formula; case; theory; remark; result
Ga-Zn-O in the amorphous phase (Ga:Zn at. ratio 2:1); O atom (bonded to 1 Ga and 2 Zn at 1.79 to 1.89 Å), defect-free, melt-quenched sample 1; r2SCAN meta-GGA; "such values missed their lab check; a learned potential made the glass"; "¹⁷O C_Q 5.00 MHz; EFG asymmetry parameter η 0.68"
In-Zn-O in the amorphous phase (In:Zn at. ratio 1:1); "O atom (bonded to 1 In and 2 Zn; 2.70 Å from the defect) at interstitial H (charge -1; as H on metal; nearest metals Zn at 1.6 Å, Zn at 1.8 Å, In at 2.6 Å, In at 2.8 Å and Zn at 3.2 Å)"; r2SCAN meta-GGA; "such values missed their lab check; a learned potential made the glass; usually not the lowest form at this charge; includes a lasting rearrangement of the glass"; "¹⁷O C_Q 3.89 MHz; EFG asymmetry parameter η 0.16"
amorphous indium gallium zinc oxide with an atomic ratio of In:Ga:Zn = 2:1:2; O atom (bonded to 2 In, 1 Ga and 1 Zn at 1.86 to 2.35 Å), defect-free, melt-quenched sample 4; r2SCAN meta-GGA; "such values missed their lab check; a learned potential made the glass"; "¹⁷O C_Q -1.74 MHz; EFG asymmetry parameter η 0.64"
melt-quenched amorphous InGaZnO4 (quench rate 270 K/ps); "O atom (bonded to 2 In and 1 Zn; to 3 In and 1 Zn without the defect; 2.74 Å from the defect) at an O vacancy (charge 0; the missing O was bonded to 2 In, 1 Ga and 1 Zn; nearest metals Ga at 1.5 Å, Zn at 2.2 Å, In at 2.3 Å, In at 2.8 Å and Ga at 3.3 Å)"; LAK on r²SCAN geometries; "such values missed their lab check; a learned potential made the glass"; ¹⁷O C_Q -2.84 MHz
amorphous In-Ga-Zn oxide (In:Ga:Zn = 2:2:1); O atom (bonded to 1 In, 1 Ga and 1 Zn at 1.82 to 2.20 Å), defect-free, quenched sample 1; r2SCAN meta-GGA; "such values missed their lab check; a learned potential made the glass"; "¹⁷O C_Q -3.52 MHz; EFG asymmetry parameter η 0.43"
amorphous In-Ga-Zn oxide (In:Ga:Zn = 2:1:1); "O atom (bonded to 3 Ga; 3.32 Å from the defect) at an O vacancy holding one H (charge +1; as H on metal; the missing O was bonded to 2 Ga and 1 Zn; nearest metals Ga at 1.8 Å, Zn at 1.9 Å, Ga at 2.6 Å, Ga at 2.7 Å and Ga at 3.7 Å)"; LAK on r²SCAN geometries; "such values missed their lab check; a learned potential made the glass"; ¹⁷O C_Q 5.56 MHz
In-Ga-O in the amorphous phase (In:Ga at. ratio 1:5); O atom (bonded to 4 Ga at 1.86 to 2.17 Å), defect-free, melt-quenched sample 1; HSE06 on r²SCAN geometries; "such values missed their lab check; a learned potential made the glass"; ¹⁷O C_Q -3.03 MHz
In-Zn-O in the amorphous phase (In:Zn at. ratio 5:1); "O atom (bonded to 3 In and 1 Zn; 2.91 Å from the defect) at an O vacancy (charge 0; the missing O was bonded to 3 In and 1 Zn; nearest metals In at 1.8 Å, Zn at 2.4 Å, In at 2.6 Å, In at 2.7 Å and In at 3.0 Å)"; LAK on r²SCAN geometries; "such values missed their lab check; a learned potential made the glass; it may ionize in a larger cell"; ¹⁷O C_Q 1.28 MHz
amorphous In-Ga-Zn oxide (In:Ga:Zn = 1:3:6); "O atom (bonded to 2 Ga and 1 Zn; 2.89 Å from the defect) at interstitial H (charge +1; as a hydroxyl; nearest metals Ga at 2.4 Å, Zn at 2.6 Å, Zn at 2.7 Å, Zn at 2.8 Å and Ga at 3.2 Å)"; HSE06 on r²SCAN geometries; "such values missed their lab check; a learned potential made the glass"; ¹⁷O C_Q 5.46 MHz
amorphous indium gallium zinc oxide with an atomic ratio of In:Ga:Zn = 5:1:6; O atom (bonded to 4 In at 2.12 to 2.21 Å), defect-free, melt-quenched sample 2; r²SCAN with semicore states; "such values missed their lab check; a learned potential made the glass"; ¹⁷O C_Q 1.81 MHz
amorphous indium gallium zinc oxide with an atomic ratio of In:Ga:Zn = 1:1:2; "O atom (bonded to 2 In and 2 Zn; 3.25 Å from the defect) at an O vacancy holding two H (charge 0; as two H on metals; the missing O was bonded to 2 In and 2 Zn; nearest metals Zn at 2.1 Å, Zn at 2.2 Å, In at 2.2 Å, In at 2.5 Å and Zn at 3.5 Å)"; HSE06 on r²SCAN geometries; "such values missed their lab check; a learned potential made the glass"; ¹⁷O C_Q -1.37 MHz
Ga-Zn-O in the amorphous phase (Ga:Zn at. ratio 1:5); "O atom (bonded to 2 Ga and 1 Zn; 2.47 Å from the defect) at interstitial H (charge -1; as a hydroxyl; nearest metals Zn at 2.2 Å, Ga at 2.3 Å, Zn at 2.5 Å, Zn at 2.6 Å and Zn at 2.7 Å)"; LAK on r²SCAN geometries; "such values missed their lab check; a learned potential made the glass; metals trap two of the electrons, and in HSE06 such forms are almost never as stable as charge +1; includes a lasting rearrangement of the glass"; ¹⁷O C_Q 4.66 MHz
amorphous In-Ga oxide (In:Ga = 1:1); "O atom (bonded to 1 In and 3 Ga; 2.91 Å from the defect) at interstitial H (charge -1; as a hydroxyl; nearest metals Ga at 2.6 Å, In at 2.6 Å, In at 2.6 Å, In at 2.7 Å and In at 3.2 Å)"; HSE06 on r²SCAN geometries; "such values missed their lab check; a learned potential made the glass; it may ionize in a larger cell; metals trap two of the electrons, and in HSE06 such forms are almost never as stable as charge +1"; ¹⁷O C_Q 2.69 MHz
amorphous Ga2O3; "O atom (bonded to 4 Ga; 3.33 Å from the defect) at an O vacancy (charge 0; the missing O was bonded to 3 Ga; nearest metals Ga at 1.3 Å, Ga at 1.7 Å, Ga at 2.4 Å, Ga at 3.3 Å and Ga at 3.7 Å)"; HSE06 on r²SCAN geometries; "such values missed their lab check; a learned potential made the glass"; ¹⁷O C_Q 2.40 MHz
amorphous indium gallium zinc oxide with an atomic ratio of In:Ga:Zn = 4:1:1; "O atom (bonded to 2 In and 1 Ga; to 3 In and 1 Ga without the defect; 2.18 Å from the defect) at an O vacancy holding one H (charge +1; as H on metal; the missing O was bonded to 2 In, 1 Ga and 1 Zn; nearest metals In at 2.1 Å, Ga at 2.1 Å, In at 2.2 Å, Zn at 2.4 Å and Zn at 3.4 Å)"; HSE06 on r²SCAN geometries; "such values missed their lab check; a learned potential made the glass"; ¹⁷O C_Q 4.80 MHz
amorphous indium gallium zinc oxide with an atomic ratio of In:Ga:Zn = 3:1:1; "O atom (bonded to 4 In; 2.91 Å from the defect) at an O vacancy holding one H (charge +1; as H on metal; the missing O was bonded to 1 In and 3 Zn; nearest metals Zn at 2.0 Å, Zn at 2.1 Å, Zn at 2.4 Å, In at 2.5 Å and In at 3.0 Å)"; HSE06 on r²SCAN geometries; "such values missed their lab check; a learned potential made the glass"; ¹⁷O C_Q 3.52 MHz
In-Ga-O in the amorphous phase (In:Ga at. ratio 1:2); "O atom (bonded to 3 Ga; 2.78 Å from the defect) at an O vacancy (charge +2; the missing O was bonded to 2 In and 1 Ga; nearest metals Ga at 2.1 Å, In at 2.4 Å, In at 2.7 Å, Ga at 3.0 Å and Ga at 3.4 Å)"; LAK on r²SCAN geometries; "such values missed their lab check; a learned potential made the glass"; ¹⁷O C_Q 5.68 MHz
In-Zn-O in the amorphous phase (In:Zn at. ratio 2:1); "O atom (bonded to 2 In and 1 Zn; to 3 In and 1 Zn without the defect; 1.66 Å from the defect) at interstitial H (charge -1; as a hydroxyl; nearest metals In at 2.5 Å, Zn at 2.6 Å, In at 2.7 Å, In at 2.9 Å and In at 2.9 Å)"; LAK on r²SCAN geometries; "such values missed their lab check; a learned potential made the glass; it may ionize in a larger cell; metals trap two of the electrons, and in HSE06 such forms are almost never as stable as charge +1; includes a lasting rearrangement of the glass"; ¹⁷O C_Q -3.89 MHz
amorphous indium gallium zinc oxide with an atomic ratio of In:Ga:Zn = 3:2:1; "O atom (bonded to 2 Ga and 1 Zn; 2.79 Å from the defect) at interstitial H (charge +1; as a hydroxyl; nearest metals Ga at 2.4 Å, In at 2.6 Å, Zn at 2.6 Å, Ga at 2.8 Å and In at 3.1 Å)"; r2SCAN meta-GGA; "such values missed their lab check; a learned potential made the glass"; "¹⁷O C_Q 4.25 MHz; EFG asymmetry parameter η 0.26"
amorphous indium gallium zinc oxide with an atomic ratio of In:Ga:Zn = 1:2:1; O atom (bonded to 2 Ga and 2 Zn at 1.89 to 2.32 Å), defect-free, melt-quenched sample 4; LAK on r²SCAN geometries; "such values missed their lab check; a learned potential made the glass"; ¹⁷O C_Q 2.80 MHz
amorphous indium gallium zinc oxide with an atomic ratio of In:Ga:Zn = 2:1:3; "O atom (bonded to 2 In and 2 Zn; 3.39 Å from the defect) at interstitial H (charge -1; as H on metal; nearest metals Zn at 1.7 Å, In at 2.0 Å, Zn at 3.0 Å, In at 3.0 Å and Zn at 3.5 Å)"; HSE06 on r²SCAN geometries; "such values missed their lab check; a learned potential made the glass; usually not the lowest form at this charge"; ¹⁷O C_Q 2.71 MHz
Ga-Zn-O in the amorphous phase (Ga:Zn at. ratio 1:1); "O atom (bonded to 2 Ga and 2 Zn; 2.75 Å from the defect) at interstitial H (charge -1; as H on metal; nearest metals Zn at 1.6 Å, Ga at 2.6 Å, Zn at 2.6 Å, Zn at 3.0 Å and Ga at 3.1 Å)"; LAK on r²SCAN geometries; "such values missed their lab check; a learned potential made the glass; usually not the lowest form at this charge"; ¹⁷O C_Q -3.49 MHz
amorphous indium gallium zinc oxide with an atomic ratio of In:Ga:Zn = 3:1:2; "O atom (of a hydroxyl; neighbours In at 2.14 Å (which has 6 O), In at 2.31 Å (6 O), In at 2.46 Å (6 O); H at 0.977 Å; 0.98 Å from the defect) at interstitial H (charge +1; as a hydroxyl; nearest metals In at 2.6 Å, In at 2.7 Å, In at 2.8 Å, Ga at 2.8 Å and In at 2.9 Å)"; LAK on r²SCAN geometries; "such values missed their lab check; a learned potential made the glass"; "¹⁷O C_Q -5.79 MHz; EFG asymmetry parameter η 0.44"
amorphous In2O3; O atom (bonded to 4 In at 2.09 to 2.18 Å), defect-free, melt-quenched sample 4; HSE06 on r²SCAN geometries; "such values missed their lab check; a learned potential made the glass"; ¹⁷O C_Q -2.21 MHz
amorphous indium gallium zinc oxide with an atomic ratio of In:Ga:Zn = 1:1:4; O atom (bonded to 2 In, 1 Ga and 1 Zn at 1.88 to 2.36 Å), defect-free, melt-quenched sample 4; r2SCAN meta-GGA; "such values missed their lab check; a learned potential made the glass"; "¹⁷O C_Q 1.77 MHz; EFG asymmetry parameter η 0.83"
amorphous indium gallium zinc oxide with an atomic ratio of In:Ga:Zn = 2:3:1; "O atom (bonded to 2 Ga and 2 Zn; 3.15 Å from the defect) at an O vacancy (charge +2; the missing O was bonded to 1 In and 2 Ga; nearest metals Ga at 2.2 Å, In at 2.3 Å, Ga at 2.4 Å, Ga at 3.4 Å and Zn at 3.5 Å)"; LAK on r²SCAN geometries; "such values missed their lab check; a learned potential made the glass"; ¹⁷O C_Q 2.27 MHz